- Al1 As4 Ga4 In1 P2 (space group C222): BEEF-vdW E_f -0.35 eV atom⁻¹
- Ni1 Rh1 Sc1 Zn1 (space group F-43m): r2SCAN E_f -0.62 eV atom⁻¹
- As2 Cr1 Hf1 (space group P-3m1): LDA (remark: doubtful: it includes the strain energy of another functional's geometry) E_f -0.51 eV atom⁻¹
- N1 Y1 (space group P6_3/mmc): optB88-vdW E_f -1.89 eV atom⁻¹ [experimental value: N1 Y1 (fcc, Fm-3m): formation enthalpy = -71.5 kcal/mol (298 K)]